Simulation summary

With rev-vdW-DF2 with spin-orbit coupling, we obtain for 5-layer WSe₂ with AbA BcB AbA CaC AbA stacking (stacking sequence read from the bottom up, capital letters denote anions) (remark: not checked against measurements) a mean electrostatic potential at layer 2's atoms minus layer 1's (from the bottom) of -40.2 mV, a mean electrostatic potential at layer 3's atoms minus layer 2's (from the bottom) of 50.8 mV, a mean electrostatic potential at layer 4's atoms minus layer 3's (from the bottom) of 51.2 mV and a mean electrostatic potential at layer 5's atoms minus layer 4's (from the bottom) of -59.7 mV. Calculations on a 5-layer stack of WS2 in AbA BcB CaC BcB CbC stacking (stacking sequence read from the bottom up, capital letters denote anions) with optB86b-vdW (remark: not checked against measurements) yield a mean electrostatic potential at layer 2's atoms minus layer 1's (from the bottom) of -49.6 mV, a mean electrostatic potential at layer 3's atoms minus layer 2's (from the bottom) of -56.7 mV, a mean electrostatic potential at layer 4's atoms minus layer 3's (from the bottom) of 56.0 mV and a mean electrostatic potential at layer 5's atoms minus layer 4's (from the bottom) of -7.4 mV. Calculations on 3L-MoS₂ with the stacking sequence AbA CaC AcA (stacking sequence read from the bottom up, capital letters denote anions) with rev-vdW-DF2 (remark: not checked against measurements) yield a mean electrostatic potential at layer 2's atoms minus layer 1's (from the bottom) of 69.7 mV and a mean electrostatic potential at layer 3's atoms minus layer 2's (from the bottom) of -8.8 mV.